Formula & System & Method & Remark & Mean Bader charge of the cations in cation layer 7 from the higher-vacuum-level face [e] & Mean Bader charge of the cations in cation layer 8 from the higher-vacuum-level face [e] & Mean Bader charge of the cations in cation layer 9 from the higher-vacuum-level face [e] & Mean Bader charge of the cations in cation layer 10 from the higher-vacuum-level face [e] \\
\hline
a free-standing (001) film of 10 cation layers cut from rutile (P42/mnm) TiO2 & 2×2 cell, with 12 H2O taken up on each face per 84 Å² cell & r²SCAN+rVV10 & not checked against measurements; some molecules are loosely bound and turn easily; sensitive to the arrangement of H & 2.37 & 2.37 & 2.37 & 2.37 \\